Computed values

At the r²SCAN level, V(Mo)^{0} (site 3 of 7) in Mo13 W3 (Amm2, #38) (molybdenum-rich, 32 atoms/cell) (remark: doubtful) shows an E_form of 3.21 eV. At the rVV10 level, a neutral S vacancy (next to 1 Pb and 2 Sn) in PbSnSSe (Pm) (32-atom cell, from the pure elements) shows an E_form of 2.37 eV. According to optB86b-vdW, V(Cu)^{0} in Cu1 Rh2 Zr1 (Fm-3m, #225) (relative to the pure elements, supercell of 32 atoms) (remark: doubtful: it includes the strain energy of another functional's geometry) has an E_form of 1.58 eV. According to rev-vdW-DF2, Nb(Mo)^{0} (site 2 of 5) in C1 Mo5 N7 Nb3 (Pm, #6) (relative to the pure elements, supercell of 32 atoms) (remark: doubtful: it includes the strain energy of another functional's geometry) has an E_form of -1.29 eV. At the r2SCAN+rVV10 level, a neutral O vacancy (next to 2 Ca and 4 Sr) in Sr3CaO4 (Pm-3m) (32-atom cell, from the pure elements) shows an E_form of 6.98 eV. At the HSE level, a neutral Sc-on-Mn antisite in ScMnAl (Imma) (36-atom cell, from the pure elements) (remark: doubtful: it includes the strain energy of another functional's geometry) shows an E_form of -16.28 eV. According to rev-vdW-DF2, V(O)^{0} (next to 1 Ge) in Ge1 Mg2 O8 Sn2 (C2/m, #12) (relative to the pure elements, supercell of 26 atoms) (remark: doubtful: it includes the strain energy of another functional's geometry) has an E_form of 4.68 eV. At the rVV10 level, H(i)^{0} in I (P2/c, #13) (relative to the pure elements, supercell of 32 atoms) shows an E_form of 0.81 eV.